Hf2GeSiO8 in I-4, +1.5% biaxial strain in the (001) plane
functional: HSE06@PBE
theoretical minimum direct band gap: 6.473 eV

NaAs3O4I2 in Amm2, at 2 GPa
functional: M06
theoretical minimum direct band gap: 2.594 eV

tetragonal ordered Mg0.4Hg0.2Zn0.4Te in No. 119
functional: hybrid DFT (HSE06)
theoretical minimum direct band gap: 1.901 eV

monoclinic BaCaGeS4 in No. 11, -1% uniaxial strain parallel to [100]
functional: DFT (r2SCAN)
theoretical minimum direct band gap: 3.047 eV